Computed values

## AlN (aluminum nitride), Ni<sub>i</sub>, +1 charge state with 1 unpaired e⁻
DFT-HSE06 results
on-site force constant of Ni (softest direction): 8.2 eV/Å²
on-site force constant of Ni (intermediate direction): 15.2 eV/Å²
on-site force constant of Ni (stiffest direction): 18.9 eV/Å²